Relaxed structures from a DFT study of C on O's site next to Sn on Ga's site in Ga2O3 (C2/m); on the Ga site with 6 O at a mean 2.00 Å and the O site with 3 Ga at a mean 1.87 Å

They can include metastable forms, forms that only their symmetry keeps from distorting, and reference structures, such as a clean host or a free molecule. Many lattices were held, and may come from another functional. Learned potentials proposed many of the starting structures, and made any amorphous part.

A supercell with the defect (1 C, 67 Ga, 101 O and 1 Sn atoms, net moment 1 μB), relaxed in HSE06:
170
Lattice="-3.3507 -4.5598 -11.2842 -1.3888 -12.1593 5.641 -10.8679 6.0797 -5.6454" pbc="T T T"
Ga -13.517 1.513 -15.269
O -13.056 -4.567 -13.5
O -13.079 -1.527 -13.495
O -13.074 1.51 -13.495
Ga -10.182 -0.039 -12.955
Ga -10.178 -3.059 -12.949
O -9.185 -4.571 -12.654
O -9.183 -1.549 -12.659
Ga -13.401 -6.084 -12.336
Ga -13.404 -3.049 -12.341
Ga -13.407 -0.002 -12.334
O -11.518 -3.043 -11.656
O -11.521 -0.019 -11.656
O -11.514 -6.086 -11.647
O -5.383 -4.565 -11.648
O -13.573 -7.602 -10.929
O -7.439 -6.08 -10.926
O -13.579 -4.549 -10.945
O -7.438 -3.048 -10.918
O -13.578 -1.521 -10.931
Ga -11.692 -4.544 -10.25
Ga -11.696 -10.653 -10.245
Ga -11.706 -7.598 -10.195
Ga -5.547 -6.079 -10.24
Ga -5.539 -3.045 -10.237
Ga -11.686 -1.509 -10.248
Ga -11.696 1.527 -10.246
O -3.638 -6.087 -9.917
O -9.777 -4.544 -9.915
O -9.773 -1.512 -9.917
O -9.775 1.518 -9.922
O -9.77 -7.599 -9.83
Ga -8.782 -9.145 -9.642
Ga -8.782 -6.053 -9.645
Ga -8.781 -3.027 -9.625
Ga -8.784 0.004 -9.627
O -12.043 -12.179 -9.086
O -12.089 -9.166 -9.108
O -5.897 -7.604 -9.083
O -12.088 -6.029 -9.111
O -5.874 -4.559 -9.084
O -12.039 -3.017 -9.091
O -5.882 -1.528 -9.077
O -12.032 0.011 -9.087
O -12.021 3.05 -9.082
O -8.305 -12.204 -7.853
O -8.201 -9.236 -7.894
O -8.203 -5.961 -7.895
O -8.305 -2.993 -7.856
O -8.318 0.022 -7.855
Ga -5.444 -10.653 -7.309
Ga -11.604 -9.172 -7.315
Ga -5.385 -7.606 -7.328
Ga -11.604 -6.025 -7.317
Ga -5.447 -4.559 -7.305
Ga -11.575 -2.998 -7.317
Ga -5.436 -1.521 -7.301
Ga -11.571 0.023 -7.315
Ga -11.57 3.05 -7.31
O -4.445 -12.166 -7.021
O -10.571 -10.7 -7.034
O -4.446 -9.137 -7.02
C -10.646 -7.598 -7.01
O -4.45 -6.074 -7.014
O -10.573 -4.495 -7.038
O -4.455 -3.043 -7.009
O -10.576 -1.487 -7.026
O -10.577 1.535 -7.023
O -10.575 4.562 -7.029
Ga -8.661 -13.71 -6.685
Ga -8.665 -10.715 -6.687
Sn -8.655 -7.599 -6.704
Ga -8.669 -4.482 -6.689
Ga -2.549 -3.048 -6.688
Ga -8.667 -1.485 -6.691
Ga -8.667 1.532 -6.692
O -6.767 -13.695 -6.004
O -6.763 -10.669 -5.992
O -12.957 -9.174 -5.992
O -6.731 -7.602 -6.01
O -12.956 -6.022 -5.991
O -6.767 -4.534 -5.99
O -6.774 -1.505 -6.003
O -6.778 1.524 -6
O -8.823 -12.183 -5.276
O -2.723 -4.579 -5.277
O -8.827 -3.017 -5.279
O -2.709 -1.517 -5.275
O -8.832 0.008 -5.284
O -8.833 3.035 -5.288
O -8.78 -9.196 -5.225
O -8.781 -6.004 -5.225
Ga -6.923 -12.178 -4.592
Ga -13.077 -7.597 -4.618
Ga -6.932 -3.021 -4.594
Ga -6.942 0.003 -4.593
Ga -6.948 3.034 -4.596
Ga -6.909 -9.162 -4.544
Ga -6.916 -6.037 -4.542
O -5.019 -15.204 -4.273
O -5.015 -12.167 -4.267
O -5.015 -9.125 -4.27
O -11.142 -7.597 -4.309
O -5.024 -6.079 -4.262
O -11.162 -4.553 -4.283
O -5.026 -3.031 -4.258
O -11.156 -1.52 -4.283
O -5.034 0.003 -4.259
O -11.158 1.518 -4.277
Ga -4.031 -13.687 -3.972
Ga -4.025 -10.649 -3.98
Ga -10.181 -9.129 -3.978
Ga -4.033 -7.601 -3.979
Ga -10.182 -6.064 -3.977
Ga -4.042 -4.553 -3.976
Ga -10.173 -3.037 -3.984
Ga -4.038 -1.512 -3.976
Ga -10.172 -0.002 -3.985
Ga -10.167 3.035 -3.988
O -7.259 -10.669 -3.413
O -7.264 -7.599 -3.443
O -7.262 -4.527 -3.412
O -7.283 -1.514 -3.433
O -7.293 1.515 -3.435
O -3.592 -13.682 -2.197
O -3.598 -10.632 -2.203
O -9.71 -9.111 -2.212
O -3.59 -7.596 -2.205
O -9.706 -6.077 -2.214
O -3.586 -4.557 -2.204
O -9.71 -3.043 -2.213
O -3.578 -1.523 -2.205
O -3.576 1.504 -2.205
Ga -6.829 -7.594 -1.659
Ga -6.831 -1.524 -1.66
Ga -6.817 -10.644 -1.639
Ga -6.823 -4.547 -1.637
O -5.838 -12.165 -1.356
O -5.844 -9.113 -1.373
O -5.84 -6.075 -1.373
O -11.961 -4.563 -1.383
O -5.836 -3.032 -1.334
Ga -10.059 -7.594 -1.052
Ga -3.92 -3.039 -1.05
Ga -3.934 -12.155 -1.044
Ga -3.933 -9.115 -1.043
Ga -3.927 -6.079 -1.049
Ga -10.05 -4.557 -1.048
Ga -3.921 -0.009 -1.048
O -2.044 -9.098 -0.369
O -8.169 -7.599 -0.368
O -2.039 -6.071 -0.371
O -8.165 -4.555 -0.356
O -2.037 -3.039 -0.363
O -10.232 -6.096 0.341
O -4.114 -10.611 0.369
O -4.097 -7.59 0.364
O -4.093 -4.559 0.356
Ga -2.217 -10.639 1.043
Ga -2.201 -7.604 1.041
Ga -2.2 -4.567 1.042
O -6.43 -9.12 1.376
O -6.429 -6.093 1.371
Ga -5.439 -10.635 1.668
Ga -5.432 -7.608 1.662
O -2.538 -12.164 2.205
O -2.541 -9.121 2.203
O -2.526 -6.089 2.196
Ga -2.086 -12.158 3.977
Ga -2.082 -9.125 3.976
